formula  space group  case  theory  remark  result  measured
CdBrI  -  two-dimensional (2D) nanosheet  DFT (PBEsol)  without LO-TO splitting  maximum zone-center phonon frequency (no LO-TO splitting) 163 cm⁻¹  -
Ba2TiSnO6  P4/mmm  +3% biaxial strain in the (001) plane, other dimensions held  MACE-MPA-0+D3(BJ) (machine-learned potential)  -  strain energy 24.78 meV/atom; direction-averaged in-plane stress σ_ip (positive for tension) 8.933 GPa  -
rhombohedral InGaO3  R32  under biaxial strain of +2.4% in the (0001) plane, other dimensions fixed  HSE06@PBE  -  calculated smallest direct gap 2.665 eV  unstrained InGaO3 (β-Ga2O3 type, C2/m): band gap = 3.3 eV (approximate)
orthorhombic Hf2ZrTiO8  Pmm2  -1% equibiaxial strain in (001)  MACE-MPA-0 (machine-learned potential)  -  atomic volume 20.2 Å^3/atom  -